First-principles data

cubic BAs [F-43m], Cu on B's site, net spin 1 μB at charge -1 and 0 μB at charge -2 | HSE06 (remark: such barriers missed their lab check, and real ones can be far lower) | classical e⁻ capture barrier (CCD curve crossing, q_initial = -1) 1.70 eV | nonradiative electron capture barrier in the Marcus approximation, charge state -1 before capture 1.18 eV | Marcus-theory energy barrier to hole capture, initial charge -2 1.77 eV
m-hafnia, S–H defect pair (S_O–Hᵢ), O site with 3 Hf ligands, mean bond length 2.08 Å, net spin moment 1 μB when the charge is 0 and 0 μB when it is -1 | HISS (remark: one charge is never the lowest (negative U); this method missed its lab check) | transition level ε(0/1-) measured from the VBM 3.35 eV | transition level ε(0/1-) measured down from the CBM 3.23 eV
a-In-Zn-O (cation ratio In:Zn = 5:1), O atom (neighbours In at 2.12 Å (which has 6 O), In at 2.15 Å (5 O), In at 2.16 Å (6 O), In at 2.22 Å (6 O)), non-defective cell, melt-quench realization 1, spectrum broadened by 1 eV, photon energies calibrated using the experimental ZnO peak | r²SCAN with half a core hole (remark: not checked against measurements; a learned potential made the glass) | absolute height of the 1st of 2 peaks in the oxygen K-edge absorption spectrum 1.13 Mb | σ_peak (O K-edge, 2nd of 2 peaks) 1.15 Mb
magnesium oxide (MgO), Re incorporated on the Mg sublattice (Re_Mg), overall spin moment 2 μB when the defect charge is +3, 3 μB when it is +2 | HSE06 (remark: such values missed their lab check) | full width at half maximum of the emission band at 0 K for electron capture at charge +3 0.75 eV